Simulation summary

With r²SCAN on r²SCAN+rVV10 geometries, we obtain for a surface Hf atom (bonded to 5 O and F, and to N of the adsorbate; 3.4 Å below the adsorbate-free surface's top heavy atom) beside intact adsorbed trisilylamine on amorphous HfO2 with 6.7 F per nm² (coverage 0.84 per nm²) (remark: one small patch, and a learned potential made the glass; the surface is metastable, as it has a lower form) an atoms-in-molecules (AIM) charge on Hf in the ground state of 2.64 e and a Bader charge on core-ionised Hf, counting the hole's positive charge of 2.78 e.